Simulation summary

| compound | case | theory | remark | adiabatic ionisation potential (AIP) [eV] |
|---|---|---|---|---|
| gaseous Ti(tBu)Cl3 | name: (tert-butyl)trichlorotitanium | B2GP-PLYP-D3(BJ)//ωB97X-D3(BJ) | not checked against measurements; the ion is at best metastable | 8.45 |